Relaxed structures from a DFT study of Li on Al's site next to Y on Al's site in AlN (P63mc)

They can include metastable forms and reference structures, such as a clean host or a free molecule. Learned potentials proposed many of the starting structures, and made any amorphous part.

A periodic cell (Al148LiN150Y, charge -2), relaxed in DD-r2SCAN (23.6% exact exchange):
300
Lattice="15.468 0 0 -7.734 13.3956 0 0 0 14.8518" pbc="T T T"
Al 3.092 1.788 0
Al -1.534 4.487 0
Al 1.549 4.468 0.002
Al 4.635 4.468 0.002
Al 7.718 4.487 0
Al 0 7.146 0.002
Al 6.184 7.146 0.002
Al 3.092 7.153 0.003
Al -6.183 12.505 0.002
Al -3.101 12.505 0.002
N 8.996 1.939 1.791
N 12.657 1.939 1.791
N 0.073 1.794 1.889
N 3.092 1.79 1.892
N 6.111 1.794 1.889
N -1.507 4.52 1.89
N 1.555 4.47 1.893
N 4.629 4.47 1.893
N 7.692 4.52 1.89
N 10.826 4.454 1.886
N -3.096 7.146 1.894
N -0.003 7.135 1.895
N 3.092 7.133 1.895
N 6.187 7.135 1.895
N 9.281 7.146 1.894
N 1.508 9.747 1.894
N 4.676 9.747 1.894
N -4.642 9.822 1.892
N -1.556 9.819 1.894
N 7.741 9.819 1.894
N -6.178 12.501 1.898
N -3.105 12.501 1.898
N -0.012 12.507 1.901
N 6.196 12.507 1.901
N 3.092 12.192 1.972
Y 10.826 0.854 2.219
Al 1.571 0.888 2.482
Al 4.614 0.888 2.482
Al 7.651 0.906 2.464
Al 14.002 0.906 2.464
Al 0.01 3.576 2.468
Al 3.092 3.572 2.475
Al 6.174 3.576 2.468
Al 9.222 3.618 2.463
Al 12.43 3.618 2.463
Al 10.826 6.246 2.469
Al -1.54 6.271 2.482
Al 1.547 6.254 2.474
Al 4.638 6.254 2.474
Al 7.725 6.271 2.482
Al -3.098 8.931 2.473
Al -0.017 8.909 2.477
Al 3.092 8.931 2.463
Al 6.201 8.909 2.477
Al 9.283 8.931 2.473
Al 1.525 11.527 2.468
Al 4.659 11.527 2.468
Al -4.642 11.604 2.478
Al -1.55 11.609 2.471
Al 7.734 11.609 2.471
N 1.553 0.89 4.375
N 4.631 0.89 4.375
N 7.72 0.893 4.366
N 13.933 0.893 4.366
N 0.001 3.572 4.367
N 3.092 3.57 4.369
N 6.183 3.572 4.367
N 9.273 3.577 4.363
N 12.38 3.577 4.363
N 1.544 6.248 4.369
N 4.64 6.248 4.369
N 10.826 6.247 4.365
N -1.55 6.253 4.375
N 7.735 6.252 4.375
N -3.099 8.927 4.367
N -0.014 8.916 4.374
N 3.092 8.925 4.369
N 6.199 8.916 4.374
N 9.284 8.927 4.367
N -4.642 11.604 4.371
N -1.559 11.605 4.368
N 1.512 11.581 4.389
N 4.672 11.581 4.389
N 7.744 11.605 4.368
N 10.826 0.897 4.498
Al 1.546 4.465 4.949
Al 4.638 4.465 4.949
Al 10.826 4.456 4.943
Al 3.092 7.144 4.946
Al -1.551 9.821 4.949
Al 7.735 9.821 4.949
Al -0.005 12.498 4.948
Al 3.092 12.477 4.916
Al 6.189 12.498 4.948
Al 0.002 1.785 4.952
Al 3.092 1.786 4.957
Al 6.182 1.785 4.952
Al 9.274 1.784 4.966
Al 12.378 1.784 4.966
Al -1.546 4.464 4.952
Al 7.731 4.464 4.952
Al -3.097 7.142 4.95
Al -0.003 7.14 4.955
Al 6.187 7.14 4.955
Al 9.282 7.142 4.95
Al -4.642 9.821 4.952
Al 1.538 9.812 4.953
Al 4.646 9.812 4.953
Al -6.187 12.499 4.952
Al -3.097 12.499 4.952
N 0.004 1.787 6.844
N 3.092 1.787 6.846
N 6.18 1.787 6.844
N -1.547 4.466 6.844
N 1.547 4.464 6.841
N 4.638 4.464 6.841
N 7.731 4.466 6.844
N 10.826 4.462 6.841
N -3.097 7.144 6.842
N -0.002 7.14 6.845
N 3.092 7.138 6.838
N 6.186 7.14 6.845
N 9.281 7.144 6.842
N -4.642 9.822 6.843
N -1.552 9.821 6.841
N 1.542 9.811 6.845
N 4.642 9.811 6.845
N 7.736 9.821 6.841
N -6.186 12.501 6.843
N -3.098 12.501 6.843
N -0.007 12.504 6.845
N 3.092 12.481 6.834
N 6.191 12.504 6.845
N 9.263 1.794 6.857
N 12.39 1.794 6.857
Al 1.546 0.891 7.426
Al 4.638 0.891 7.426
Al 7.73 0.892 7.433
Al 10.826 0.881 7.392
Al 13.923 0.892 7.433
Al 0 3.571 7.425
Al 3.092 3.573 7.427
Al 6.184 3.571 7.425
Al 9.278 3.569 7.433
Al 12.375 3.569 7.433
Al 10.826 6.248 7.424
Al -1.549 6.251 7.426
Al 1.547 6.251 7.426
Al 4.638 6.251 7.426
Al 7.733 6.251 7.426
Al -3.095 8.93 7.428
Al -0.003 8.929 7.426
Al 3.092 8.927 7.423
Al 6.187 8.929 7.426
Al 9.279 8.93 7.428
Al -4.642 11.608 7.429
Al -1.548 11.608 7.424
Al 1.549 11.606 7.419
Al 4.635 11.606 7.419
Al 7.732 11.608 7.424
N 1.547 0.892 9.314
N 4.637 0.892 9.314
N 7.731 0.896 9.319
N 10.826 0.891 9.298
N 13.921 0.896 9.319
N 0.002 3.574 9.312
N 3.092 3.573 9.316
N 6.182 3.574 9.312
N 9.279 3.573 9.323
N 12.374 3.573 9.323
N -1.549 6.253 9.314
N 1.546 6.251 9.315
N 4.638 6.251 9.315
N 7.733 6.253 9.314
N 10.826 6.254 9.313
N -3.096 8.931 9.318
N -0.005 8.93 9.312
N 3.092 8.925 9.306
N 6.189 8.93 9.312
N 9.28 8.931 9.318
N -4.642 11.608 9.317
N -1.552 11.607 9.31
N 1.548 11.61 9.309
N 4.637 11.61 9.309
N 7.736 11.607 9.31
Al -0.001 1.786 9.899
Al 3.092 1.785 9.901
Al 6.186 1.786 9.899
Al 9.29 1.776 9.912
Al 12.362 1.776 9.912
Al -1.545 4.466 9.898
Al 1.546 4.467 9.903
Al 4.639 4.467 9.903
Al 7.73 4.466 9.898
Al 10.826 4.467 9.899
Al -3.095 7.145 9.903
Al 0 7.148 9.902
Al 3.092 7.149 9.905
Al 6.184 7.148 9.902
Al 9.279 7.145 9.903
Al -4.642 9.824 9.906
Al -1.545 9.826 9.906
Al 1.549 9.826 9.899
Al 4.636 9.826 9.899
Al 7.73 9.826 9.906
Al -6.191 12.501 9.904
Al -3.092 12.501 9.904
Al 0.002 12.499 9.897
Al 3.092 12.509 9.924
Al 6.182 12.499 9.897
N 0.008 1.793 11.782
N 3.092 1.789 11.787
N 6.176 1.793 11.782
N 9.282 1.786 11.804
N 12.37 1.786 11.804
N -1.538 4.473 11.78
N 1.547 4.468 11.791
N 4.637 4.468 11.791
N 7.723 4.473 11.78
N 10.826 4.477 11.779
N -3.095 7.148 11.791
N 0.001 7.146 11.786
N 3.092 7.143 11.791
N 6.184 7.146 11.786
N 9.279 7.148 11.791
N -4.642 9.824 11.794
N -1.548 9.825 11.793
N 1.549 9.814 11.771
N 4.636 9.814 11.771
N 7.732 9.825 11.793
N -6.187 12.503 11.789
N -3.096 12.503 11.789
N -0.011 12.504 11.767
N 3.092 12.516 11.811
N 6.196 12.504 11.767
Al 1.546 0.893 12.375
Al 4.638 0.893 12.375
Al 7.725 0.883 12.36
Al 13.927 0.883 12.36
Al -0.001 3.573 12.376
Al 3.092 3.573 12.377
Al 6.185 3.573 12.376
Al 9.276 3.583 12.361
Al 12.376 3.583 12.361
Al -1.544 6.257 12.375
Al 1.546 6.256 12.379
Al 4.638 6.256 12.379
Al 7.728 6.256 12.375
Al 10.826 6.255 12.38
Al -3.091 8.935 12.382
Al 0.008 8.938 12.385
Al 3.092 8.941 12.382
Al 6.176 8.938 12.385
Al 9.275 8.935 12.382
Al -4.642 11.612 12.381
Al -1.539 11.614 12.388
Al 1.542 11.607 12.415
Al 4.643 11.607 12.415
Al 7.724 11.614 12.388
Al 10.826 0.887 12.494
N 7.69 0.89 14.233
N 13.962 0.89 14.233
N 9.253 3.639 14.232
N 12.399 3.639 14.232
N 1.41 11.531 14.221
N 4.775 11.531 14.221
N 1.559 0.894 14.261
N 4.626 0.894 14.261
N 0.006 3.577 14.268
N 3.092 3.573 14.267
N 6.178 3.577 14.268
N 1.547 6.248 14.269
N 4.637 6.248 14.269
N -1.544 6.264 14.261
N 7.728 6.264 14.261
N 10.826 6.263 14.269
N -3.097 8.932 14.27
N -0.016 8.904 14.265
N 3.092 8.922 14.268
N 6.201 8.904 14.265
N 9.281 8.932 14.27
N -4.642 11.61 14.269
N -1.58 11.613 14.274
N 7.765 11.613 14.274
N 10.826 1.057 14.367
Al 0.012 1.784 14.849
Al 6.172 1.784 14.849
Al 9.21 1.844 14.788
Al 12.442 1.844 14.788
Al 10.826 4.463 14.834
Al -3.091 7.148 14.849
Al 9.276 7.148 14.849
Al -4.642 9.826 14.85
Al -1.539 9.828 14.847
Al 1.537 9.84 14.847
Al 4.647 9.84 14.847
Al 7.724 9.828 14.847
Li 3.092 12.389 14.809
Al 0.016 12.49 14.84
Al 6.169 12.49 14.84

A periodic cell (Al148LiN150Y, charge -1, net moment 1 μB), relaxed in r2SCAN:
300
Lattice="15.5355 0 0 -7.7677 13.4541 0 0 0 14.9367" pbc="T T T"
Al 3.106 1.796 0
Al -1.541 4.507 -0.001
Al 1.556 4.485 0.001
Al 4.656 4.485 0.001
Al 7.752 4.507 -0.001
Al -0.002 7.171 0.001
Al 3.106 7.174 0.002
Al 6.213 7.171 0.001
Al -6.208 12.561 0.001
Al -3.116 12.561 0.001
N 9.076 1.935 1.809
N 12.671 1.935 1.809
N 0.061 1.801 1.898
N 3.106 1.796 1.901
N 6.15 1.801 1.898
N -1.521 4.53 1.9
N 1.56 4.485 1.901
N 4.651 4.485 1.901
N 7.732 4.53 1.9
N 10.873 4.48 1.895
N -3.109 7.178 1.902
N -0.004 7.16 1.903
N 3.106 7.155 1.903
N 6.216 7.16 1.903
N 9.321 7.178 1.902
N 1.516 9.773 1.9
N 4.695 9.773 1.9
N -4.662 9.867 1.901
N -1.56 9.864 1.904
N 7.772 9.864 1.904
N 3.106 12.146 1.894
N -6.207 12.558 1.906
N -3.117 12.558 1.906
N -0.006 12.562 1.912
N 6.218 12.562 1.912
Y 10.874 0.812 2.217
Al 1.575 0.895 2.496
Al 4.637 0.895 2.496
Al 7.691 0.915 2.484
Al 14.056 0.915 2.484
Al 0.008 3.593 2.485
Al 3.106 3.587 2.49
Al 6.203 3.593 2.485
Al 9.274 3.636 2.481
Al 12.473 3.636 2.481
Al -1.551 6.292 2.497
Al 1.552 6.273 2.49
Al 4.66 6.273 2.49
Al 7.763 6.292 2.497
Al 10.873 6.278 2.485
Al -0.026 8.934 2.495
Al 3.106 8.948 2.484
Al 6.238 8.934 2.495
Al -3.113 8.971 2.489
Al 9.324 8.971 2.489
Al 1.479 11.537 2.483
Al 4.733 11.537 2.483
Al -4.662 11.656 2.493
Al -1.565 11.66 2.488
Al 7.776 11.66 2.488
N 1.557 0.894 4.398
N 4.654 0.894 4.398
N 7.758 0.898 4.389
N 13.989 0.898 4.389
N 0 3.587 4.39
N 3.106 3.586 4.392
N 6.212 3.587 4.39
N 9.317 3.59 4.387
N 12.43 3.59 4.387
N -1.557 6.28 4.398
N 1.55 6.276 4.393
N 4.661 6.276 4.393
N 7.769 6.28 4.398
N 10.873 6.276 4.389
N -3.111 8.968 4.391
N -0.01 8.96 4.397
N 3.106 8.963 4.392
N 6.222 8.96 4.397
N 9.323 8.968 4.391
N 1.539 11.644 4.391
N 4.672 11.644 4.391
N -4.662 11.657 4.394
N -1.56 11.657 4.392
N 7.771 11.657 4.392
N 10.874 0.882 4.494
Al 0.002 1.794 4.983
Al 3.106 1.794 4.986
Al 6.209 1.794 4.983
Al 9.318 1.791 4.991
Al 12.429 1.791 4.992
Al -1.554 4.484 4.982
Al 1.552 4.483 4.979
Al 4.659 4.483 4.979
Al 7.766 4.484 4.982
Al 10.873 4.48 4.976
Al -3.111 7.175 4.981
Al -0.003 7.17 4.986
Al 3.106 7.171 4.979
Al 6.214 7.17 4.986
Al 9.322 7.175 4.981
Al -4.662 9.865 4.982
Al -1.558 9.864 4.981
Al 1.549 9.852 4.984
Al 4.663 9.852 4.984
Al 7.77 9.864 4.981
Al 3.106 12.535 4.996
Al -6.214 12.555 4.982
Al -3.11 12.555 4.982
Al -0.004 12.558 4.978
Al 6.216 12.558 4.978
N 0.001 1.793 6.882
N 3.106 1.794 6.883
N 6.21 1.793 6.882
N 9.31 1.798 6.893
N 12.437 1.798 6.893
N -1.554 4.485 6.882
N 1.553 4.484 6.879
N 4.659 4.484 6.879
N 7.766 4.485 6.882
N 10.873 4.483 6.88
N -3.11 7.176 6.88
N -0.001 7.173 6.883
N 3.106 7.173 6.879
N 6.212 7.173 6.883
N 9.321 7.176 6.88
N -4.662 9.866 6.881
N -1.557 9.865 6.88
N 1.55 9.862 6.882
N 4.661 9.862 6.882
N 7.768 9.865 6.88
N 3.106 12.537 6.892
N -6.215 12.556 6.881
N -3.109 12.556 6.881
N 0 12.557 6.881
N 6.212 12.557 6.881
Al 1.553 0.895 7.471
Al 4.659 0.895 7.47
Al 7.766 0.897 7.478
Al 10.873 0.891 7.456
Al 13.981 0.897 7.478
Al 0 3.587 7.469
Al 3.106 3.588 7.47
Al 6.212 3.587 7.469
Al 9.319 3.586 7.476
Al 12.428 3.586 7.476
Al -1.556 6.279 7.469
Al 1.553 6.278 7.471
Al 4.658 6.278 7.471
Al 7.767 6.279 7.469
Al 10.873 6.277 7.468
Al -3.109 8.97 7.472
Al -0.003 8.968 7.472
Al 3.106 8.967 7.471
Al 6.214 8.968 7.472
Al 9.32 8.97 7.472
Al -4.662 11.659 7.472
Al -1.554 11.66 7.47
Al 1.553 11.656 7.481
Al 4.658 11.656 7.481
Al 7.765 11.66 7.47
N 1.553 0.896 9.367
N 4.658 0.896 9.367
N 7.767 0.898 9.375
N 10.873 0.895 9.366
N 13.98 0.898 9.375
N 0.001 3.589 9.365
N 3.106 3.589 9.368
N 6.21 3.589 9.365
N 9.319 3.588 9.375
N 12.428 3.588 9.375
N -1.555 6.282 9.366
N 1.553 6.279 9.368
N 4.658 6.279 9.368
N 7.767 6.282 9.366
N 10.873 6.282 9.365
N -3.108 8.971 9.37
N -0.002 8.971 9.367
N 3.106 8.968 9.365
N 6.214 8.971 9.367
N 9.32 8.971 9.37
N -4.662 11.66 9.369
N -1.556 11.66 9.365
N 1.556 11.662 9.377
N 4.656 11.662 9.377
N 7.767 11.66 9.365
Al 0 1.795 9.957
Al 3.106 1.794 9.958
Al 6.212 1.795 9.957
Al 9.328 1.789 9.973
Al 12.419 1.789 9.973
Al -1.552 4.487 9.955
Al 1.553 4.486 9.96
Al 4.659 4.486 9.96
Al 7.763 4.487 9.955
Al 10.873 4.488 9.955
Al -3.108 7.178 9.959
Al 0 7.178 9.958
Al 3.106 7.178 9.962
Al 6.212 7.178 9.958
Al 9.32 7.178 9.959
Al -4.662 9.868 9.962
Al -1.553 9.869 9.963
Al 1.554 9.868 9.965
Al 4.657 9.868 9.965
Al 7.765 9.869 9.963
Al -6.217 12.557 9.96
Al -3.107 12.557 9.96
Al 0 12.555 9.963
Al 3.106 12.565 9.995
Al 6.212 12.555 9.963
N -1.545 4.493 11.846
N 7.757 4.493 11.846
N 10.873 4.497 11.846
N -0.009 12.558 11.847
N 6.22 12.558 11.847
N 0.007 1.8 11.85
N 3.106 1.796 11.854
N 6.205 1.8 11.85
N 9.321 1.797 11.875
N 12.426 1.797 11.875
N 1.554 4.487 11.857
N 4.657 4.487 11.857
N -3.108 7.18 11.856
N 0.001 7.177 11.853
N 3.106 7.174 11.858
N 6.211 7.177 11.853
N 9.319 7.18 11.856
N -4.662 9.868 11.86
N -1.554 9.869 11.86
N 1.555 9.86 11.851
N 4.657 9.86 11.851
N 7.766 9.869 11.86
N -6.214 12.558 11.856
N -3.11 12.558 11.856
N 3.106 12.571 11.9
Al 1.554 0.897 12.445
Al 4.658 0.898 12.445
Al 7.758 0.892 12.436
Al 13.989 0.892 12.436
Al 0 3.59 12.446
Al 3.106 3.589 12.447
Al 6.212 3.59 12.446
Al 9.316 3.604 12.433
Al 12.431 3.604 12.433
Al -1.552 6.284 12.445
Al 1.552 6.281 12.449
Al 4.659 6.281 12.449
Al 7.763 6.284 12.445
Al 10.873 6.285 12.449
Al -3.106 8.973 12.451
Al 0.003 8.972 12.454
Al 3.106 8.973 12.455
Al 6.209 8.972 12.454
Al 9.318 8.973 12.451
Al -4.662 11.663 12.45
Al -1.552 11.664 12.459
Al 1.546 11.657 12.486
Al 4.666 11.657 12.486
Al 7.763 11.664 12.459
Al 10.873 0.907 12.554
N 1.563 0.898 14.342
N 4.648 0.898 14.342
N 7.73 0.895 14.321
N 14.017 0.895 14.321
N 0.004 3.592 14.347
N 3.106 3.588 14.347
N 6.207 3.592 14.347
N 9.297 3.653 14.315
N 12.45 3.653 14.315
N -1.552 6.29 14.341
N 1.553 6.274 14.348
N 4.659 6.274 14.348
N 7.764 6.29 14.341
N 10.873 6.292 14.348
N -0.017 8.943 14.346
N 6.229 8.943 14.346
N -3.111 8.973 14.35
N 9.322 8.973 14.35
N 1.422 11.58 14.326
N 4.79 11.58 14.326
N -4.662 11.662 14.349
N 10.873 1.049 14.446
N 3.106 8.956 14.352
N -1.583 11.664 14.356
N 7.795 11.664 14.356
Li 3.106 12.504 14.74
Al 0.014 1.795 14.933
Al 6.198 1.795 14.933
Al 9.255 1.857 14.87
Al 12.492 1.857 14.87
Al 10.873 4.49 14.92
Al -3.106 7.18 14.934
Al 9.317 7.18 14.934
Al -4.662 9.87 14.935
Al -1.55 9.869 14.932
Al 1.542 9.861 14.931
Al 4.669 9.861 14.931
Al 7.761 9.869 14.932
Al 0.002 12.551 14.927
Al 6.21 12.551 14.927

A periodic cell (Al148LiN150Y, charge -2), relaxed in r2SCAN:
300
Lattice="15.5355 0 0 -7.7677 13.4541 0 0 0 14.9367" pbc="T T T"
Al 3.106 1.795 0.001
Al -1.541 4.506 0
Al 1.556 4.488 0.003
Al 4.655 4.488 0.003
Al 7.752 4.506 0
Al 0 7.177 0.003
Al 3.106 7.184 0.003
Al 6.211 7.177 0.003
Al -4.662 9.869 -0.001
Al -6.21 12.56 0.003
Al -3.114 12.56 0.003
N 9.036 1.946 1.8
N 12.711 1.946 1.8
N 0.073 1.801 1.899
N 3.106 1.798 1.902
N 6.138 1.801 1.899
N -1.514 4.539 1.9
N 1.562 4.489 1.902
N 4.65 4.489 1.902
N 7.726 4.539 1.9
N 10.873 4.474 1.896
N -3.11 7.177 1.903
N -0.003 7.167 1.904
N 3.106 7.165 1.905
N 6.214 7.167 1.904
N 9.321 7.177 1.903
N 1.516 9.792 1.903
N 4.695 9.792 1.903
N -4.662 9.865 1.902
N -1.563 9.862 1.904
N 7.774 9.862 1.904
N -6.206 12.556 1.908
N -3.119 12.556 1.908
N -0.012 12.561 1.91
N 6.223 12.561 1.91
N 3.106 12.25 1.978
Y 10.873 0.861 2.245
Al 1.577 0.892 2.496
Al 4.634 0.892 2.496
Al 7.685 0.909 2.478
Al 14.062 0.909 2.478
Al 0.01 3.592 2.483
Al 3.106 3.588 2.489
Al 6.201 3.592 2.483
Al 9.263 3.633 2.477
Al 12.484 3.633 2.477
Al -1.547 6.298 2.497
Al 1.553 6.281 2.488
Al 4.658 6.281 2.488
Al 7.758 6.298 2.497
Al 10.873 6.273 2.484
Al -0.016 8.948 2.492
Al 6.228 8.948 2.492
Al -3.112 8.97 2.488
Al 3.106 8.971 2.478
Al 9.323 8.97 2.488
Al 1.533 11.58 2.482
Al 4.678 11.58 2.482
Al -4.662 11.655 2.493
Al -1.556 11.66 2.486
Al 7.768 11.66 2.486
N 1.559 0.893 4.399
N 4.652 0.893 4.399
N 7.754 0.897 4.39
N 13.993 0.897 4.39
N 0.001 3.587 4.39
N 3.106 3.586 4.393
N 6.21 3.587 4.39
N 9.313 3.592 4.387
N 12.434 3.592 4.387
N -1.557 6.28 4.399
N 1.551 6.276 4.393
N 4.661 6.276 4.393
N 7.768 6.28 4.399
N 10.873 6.275 4.389
N -3.113 8.966 4.391
N -0.014 8.956 4.398
N 3.106 8.964 4.393
N 6.225 8.956 4.398
N 9.324 8.966 4.391
N 1.52 11.633 4.412
N 4.692 11.633 4.412
N -4.662 11.655 4.394
N -1.566 11.656 4.392
N 7.777 11.656 4.392
N 10.873 0.9 4.528
Al 3.106 12.531 4.948
Al 0.002 1.792 4.981
Al 3.106 1.794 4.986
Al 6.209 1.792 4.981
Al 9.314 1.792 4.996
Al 12.433 1.792 4.996
Al -1.553 4.484 4.98
Al 1.553 4.484 4.978
Al 4.659 4.484 4.978
Al 7.765 4.484 4.98
Al 10.873 4.476 4.973
Al -3.111 7.173 4.979
Al -0.003 7.171 4.984
Al 3.106 7.176 4.975
Al 6.214 7.171 4.984
Al 9.322 7.173 4.979
Al -4.662 9.863 4.981
Al -1.557 9.864 4.978
Al 1.545 9.855 4.982
Al 4.666 9.855 4.982
Al 7.769 9.864 4.978
Al -6.214 12.553 4.981
Al -3.11 12.553 4.981
Al -0.005 12.552 4.977
Al 6.216 12.552 4.977
N 0.004 1.794 6.881
N 3.106 1.795 6.884
N 6.207 1.794 6.881
N 9.303 1.802 6.896
N 12.444 1.802 6.896
N -1.553 4.485 6.882
N 1.553 4.484 6.879
N 4.658 4.484 6.879
N 7.765 4.485 6.882
N 10.873 4.481 6.879
N -3.11 7.175 6.88
N -0.002 7.171 6.883
N 3.106 7.169 6.876
N 6.213 7.171 6.883
N 9.321 7.175 6.88
N -4.662 9.864 6.882
N -1.558 9.864 6.879
N 1.549 9.854 6.883
N 4.663 9.854 6.883
N 7.77 9.864 6.879
N 3.106 12.535 6.874
N -6.213 12.555 6.881
N -3.111 12.555 6.881
N -0.007 12.559 6.883
N 6.218 12.559 6.883
Al 10.873 0.885 7.436
Al 1.553 0.895 7.47
Al 4.658 0.895 7.47
Al 7.763 0.896 7.476
Al 13.984 0.896 7.476
Al 0 3.587 7.468
Al 3.106 3.588 7.47
Al 6.211 3.587 7.468
Al 9.318 3.585 7.477
Al 12.429 3.585 7.477
Al -1.555 6.278 7.469
Al 1.553 6.278 7.469
Al 4.658 6.278 7.469
Al 7.767 6.278 7.469
Al 10.873 6.275 7.467
Al -3.108 8.969 7.472
Al -0.003 8.968 7.47
Al 3.106 8.966 7.467
Al 6.214 8.968 7.47
Al 9.32 8.969 7.472
Al -4.662 11.659 7.472
Al -1.554 11.659 7.468
Al 1.556 11.656 7.463
Al 4.655 11.656 7.463
Al 7.766 11.659 7.468
N 1.554 0.895 9.366
N 4.658 0.895 9.366
N 7.764 0.899 9.371
N 10.873 0.895 9.351
N 13.982 0.899 9.371
N 0.002 3.589 9.364
N 3.106 3.589 9.368
N 6.209 3.589 9.364
N 9.319 3.589 9.375
N 12.428 3.589 9.375
N -1.555 6.281 9.366
N 1.553 6.278 9.367
N 4.658 6.278 9.367
N 7.767 6.281 9.366
N 10.873 6.282 9.365
N -3.109 8.97 9.37
N -0.005 8.969 9.365
N 3.106 8.964 9.359
N 6.216 8.969 9.365
N 9.32 8.97 9.37
N -4.662 11.659 9.369
N -1.559 11.657 9.362
N 1.554 11.66 9.363
N 4.657 11.66 9.363
N 7.77 11.657 9.362
Al -0.001 1.794 9.957
Al 3.106 1.793 9.958
Al 6.213 1.794 9.957
Al 9.33 1.784 9.969
Al 12.416 1.784 9.969
Al -1.552 4.485 9.956
Al 1.552 4.487 9.961
Al 4.659 4.487 9.961
Al 7.764 4.485 9.956
Al 10.873 4.487 9.957
Al -3.108 7.176 9.96
Al 0 7.179 9.959
Al 3.106 7.18 9.962
Al 6.211 7.179 9.959
Al 9.32 7.176 9.96
Al -4.662 9.867 9.963
Al -1.552 9.868 9.963
Al 1.555 9.869 9.957
Al 4.656 9.869 9.957
Al 7.764 9.868 9.963
Al -6.218 12.555 9.961
Al -3.106 12.555 9.961
Al 0.002 12.553 9.955
Al 3.106 12.564 9.982
Al 6.21 12.553 9.955
N 0.008 1.801 11.848
N 6.203 1.801 11.848
N -1.545 4.492 11.846
N 7.756 4.492 11.846
N 10.873 4.496 11.846
N 1.555 9.857 11.838
N 4.656 9.857 11.838
N -0.011 12.558 11.834
N 6.223 12.558 11.834
N 3.106 1.797 11.854
N 9.322 1.794 11.87
N 12.424 1.794 11.87
N 1.554 4.487 11.858
N 4.657 4.487 11.858
N -3.108 7.179 11.857
N 0.001 7.177 11.853
N 3.106 7.174 11.858
N 6.211 7.177 11.853
N 9.319 7.179 11.857
N -4.662 9.867 11.86
N -1.554 9.868 11.859
N 7.766 9.868 11.859
N -6.214 12.557 11.856
N -3.11 12.557 11.856
N 3.106 12.57 11.878
Al 1.553 0.896 12.446
Al 4.658 0.896 12.446
Al 7.759 0.887 12.432
Al 13.987 0.887 12.432
Al -0.001 3.589 12.448
Al 3.106 3.589 12.448
Al 6.212 3.589 12.448
Al 9.317 3.598 12.433
Al 12.43 3.598 12.433
Al -1.55 6.284 12.447
Al 7.762 6.284 12.447
Al 1.553 6.284 12.45
Al 4.658 6.284 12.45
Al 10.873 6.282 12.451
Al -3.105 8.973 12.453
Al 0.008 8.977 12.456
Al 3.106 8.98 12.454
Al 6.203 8.977 12.456
Al 9.316 8.973 12.453
Al -4.662 11.663 12.452
Al -1.546 11.665 12.46
Al 1.548 11.658 12.487
Al 4.663 11.658 12.487
Al 7.757 11.665 12.46
Al 10.873 0.892 12.564
N 1.565 0.898 14.342
N 4.646 0.898 14.342
N 7.725 0.893 14.313
N 14.022 0.893 14.313
N 0.006 3.592 14.348
N 3.106 3.588 14.347
N 6.205 3.592 14.348
N 9.294 3.654 14.313
N 12.453 3.654 14.313
N -1.55 6.291 14.342
N 1.554 6.276 14.349
N 4.658 6.276 14.349
N 7.762 6.291 14.342
N 10.873 6.29 14.35
N -0.016 8.943 14.346
N 6.227 8.943 14.346
N 3.106 8.961 14.349
N 1.417 11.582 14.302
N 4.794 11.582 14.302
N -4.662 11.661 14.349
N 10.873 1.06 14.444
N -3.111 8.971 14.35
N 9.322 8.971 14.35
N -1.587 11.664 14.354
N 7.798 11.664 14.354
Al 0.011 1.791 14.935
Al 6.2 1.791 14.935
Al 9.253 1.85 14.874
Al 12.494 1.85 14.874
Al 10.873 4.483 14.919
Al -3.105 7.179 14.935
Al 9.316 7.179 14.935
Al -1.546 9.871 14.932
Al 1.544 9.884 14.932
Al 4.667 9.884 14.932
Al 7.757 9.871 14.932
Li 3.106 12.449 14.894
Al 0.016 12.544 14.925
Al 6.195 12.544 14.925
